Computed values

- gas-phase reaction Hf(CH2Ph)Cl3 → HfCl3 + CH2Ph: ωB97M-V//PBE0-D3(BJ) (remark: not checked against measurements) reaction enthalpy for bond cleavage at 298 K 284.1 kJ mol⁻¹, reaction free energy at 298 K and 1 bar 232 kJ mol⁻¹, reaction free energy at 500 K and 1 bar 194 kJ mol⁻¹, reaction free energy at 700 K and 1 bar 156 kJ mol⁻¹
- Al(CH3CH(CH2)CH3)3 adsorbed on Al/Co-terminated CoAl(110) precovered with 3.8 CO per nm², 1.6 nm² cell: optB88-vdW//rev-vdW-DF2 (remark: the same calculation in rev-vdW-DF2 missed its lab check on clean surfaces; an adsorbed state may be short-lived; it may split as it lands) adsorption energy (negative values indicate binding) -1.59 eV, change in adsorbate binding energy from the clean surface (positive = weakened, negative = strengthened) 0.27 eV
- a free-standing (111) film of 5 cation layers cut from polar orthorhombic (Pca21) HfO2, polar axis c, at -3% biaxial strain, with 1 × (OH⁻ added on the positive face and H⁺ added on the negative face) per 42 Å² cell: one-shot HSE06 on r²SCAN+rVV10 orbitals and geometries (remark: not checked against measurements) specific surface energy (mean of both faces, relative to the equally strained crystal and free H2O at 0 K) 0.77 J m⁻², energy relative to the bulk monoclinic (P21/c) phase without strain and free H2O at 0 K 366.4 meV per cation, energy of the corresponding bulk at the same strain with respect to unstrained monoclinic (P21/c) bulk 164.1 meV per cation
- a-InGaZnO₄, O vacancy holding two H (charge +1; as two H on metals; the missing O was bonded to 2 In, 1 Ga and 1 Zn; nearest metals Ga at 2.1 Å, In at 2.2 Å, Zn at 2.3 Å, In at 2.5 Å and Zn at 3.2 Å): r2SCAN (remark: not checked against measurements; a learned potential made the glass; the structure isn't a minimum in HSE06; this form is never the stable one in HSE06) RMS field spread σB of the whole In, Ga and H EPR hyperfine pattern about its center of gravity 15.8 mT, standard deviation of the full EPR spectrum due to In, Ga and H hyperfine splittings excluding the largest-contributing nucleus 8.7 mT, normalized participation ratio of the spin density (~170-atom cell) 0.042